With PET-OMat-S (machine-learned potential), we obtain for cubic InB3N4 (#215) a GH of 120.7 GPa, a Hill-averaged Young's modulus of 312.6 GPa, a max. Γ phonon freq. (computed cell) of 955.2 cm⁻¹, a mixing enthalpy with respect to F-43m BN and F-43m InN of 726.4 meV/atom, a ν (Hill average) of 0.295 and an empirical-model Hv of 18.22 GPa. With MACE-MPA-0 (machine-learned potential), we obtain for orthorhombic In5Zn (#65) (remark: doubtful: it relaxed to a cell whose proportions differ from the given one's by over 8%) a bulk elastic modulus of 35 GPa. With HSE06+BSE, we obtain for rhombohedral Ca2BiNbO6 (#148) a n(589 nm) with excitonic effects of 2.588. With PBEsol+D3(BJ), we obtain for trigonal AlSiCN (#156) (-1.5% isotropic strain within the (11-20) plane) a calculated band gap of 3.25 eV. With MS2, we obtain for tetragonal LaAu2Ge2 (#139) an electronic density of states near the Fermi level (within about 0.2 eV) of 0.282 states/eV per atom. Calculations on tetragonal MgPd2Zn (#123) with r²SCAN yield a resistivity–mean free path product in the basal plane of 14.53 10⁻¹⁶ Ω m² and a c-axis resistivity–mean free path product of 8.557 10⁻¹⁶ Ω m². Calculations on BeMg3S4 (I-42m) with GGA-PBEsol yield an E_form of -1.31 eV per atom. Calculations on tetragonal CuAgAl2Se4 (#82) with r²SCAN yield an electron band mass of 0.16 m_0. With GGA-PBEsol, we obtain for Mg4PtCuGe2 (P-6m2) a stiffness matrix element C33 of 116.4 GPa, a stiffness matrix element C44 of 36.91 GPa, a ν (Hill average) of 0.312, an aggregate compressional wave velocity VP of 4.553 km/s, a transverse acoustic velocity vT in polycrystalline form of 2.382 km/s and a θD^el of 305.8 K. Calculations on orthorhombic dicobalt nitride (#58) ([001]–[100] shear strain: +5.4%) with vdW-DF-C09 yield an electronic density of states near the Fermi level (within about 0.2 eV) of 0.931 states/eV per atom, an energy relative to the unstrained structure of 8.835 meV/atom and a τ of 5.847 GPa. With EAM (force field), we obtain for tetragonal TaAu2Cu (#99) a lowest zone-centre optic mode frequency (negative when imaginary) of 58.27 cm⁻¹. With GFN1-xTB (tight binding), we obtain for tetragonal GeSi2 (#141) (-2% [100] uniaxial strain) a V/N of 22.6 Å3/atom.